the gas-phase dissociation ZrCl3(NHtBu) → ZrCl2(NHtBu) + Cl was studied in B2GP-PLYP-D3(BJ)//ωB97X-D3(BJ) (remark: not checked against measurements), where its energy required to break the bond at T = 0 K equals 5.08 eV. the gas-phase dissociation WH5 → WH4 + H was studied in r²SCAN-D4//ωB97X-D3(BJ) (remark: not checked against measurements), where its energy required to break the bond at T = 0 K equals 2.33 eV.